Computed values

compound & space group & case & functional & remark & ΔE$_f$ [eV per atom] & observed \\
\hline
VMoGe$_4$ & C2/m, monoclinic & - & WC & doubtful: it includes the strain energy of another functional's geometry & -0.23 & - \\
K3YI6 & R-3 & - & LAK & - & -1.80 & - \\
scheelite-type BaWO$_4$ & - & starting from the C2/c structure & DFT (r2SCAN) & - & -2.88 & formation enthalpy = -402 kcal/mol (298 K) \\
Mg$_2$Zn$_3$S$_4$Te & R3m, rhombohedral & - & BLYP+D3 & - & -1.12 & - \\